Computed values

We ran transition-state theory on optB88-vdW//r²SCAN+rVV10 on the reaction [C5H9O2]* + Ru(tmm)(CO)3 → [C5H9O2]Ru(tmm)(CO)2* + CO (Ru(tmm)(CO)3 = tricarbonyl(trimethylenemethane)ruthenium) at a full inhibitor layer of pivalic acid (bound by tBuCOOH + OH* → C5H9O2* + H2O; 2.8 per nm²) on amorphous SiO2 with 4.1 OH per nm² (1.45 nm² cell, gas at 10 Pa) (remark: not checked against measurements; an unconfirmed saddle; one patch of a glass that a learned potential made; the slab has a lower form; with estimated vibrations) and found that its Ea(from adsorbed state, 250 °C) in the Arrhenius rate law is 1.99 eV, its lg(k/s⁻¹) for the reaction starting from the adsorbed state, 250 °C is -7.2, its log10 of the backward rate constant (s⁻¹) at 250 °C is 9.3 and its log10 of the reactive sticking coefficient at 250 °C is -17.3.
We ran transition-state theory on optB88-vdW//r²SCAN+rVV10 on the reaction Mo-[C5H13O2Si]* + MoO2Cl2 → Mo-MoOCl2(O[C5H13O2Si])* at a full inhibitor layer of trimethoxy(propyl)silane (bound by Si(nPr)(OMe)3 → SiC5H13O2* + CH2O* + ½ H2; 2.0 per nm²) on bare Mo(110) surface (1.54 nm² cell, gas at 10 Pa) (remark: not checked against measurements; from a constrained structure, not a true saddle; the adsorbed precursor is ionized, so this holds only at about one per cell; the top may be a constrained point on the way into the layer; with estimated vibrations) and found that its lg(k/s⁻¹) for the reaction starting from the adsorbed state, 400 °C is 8.5.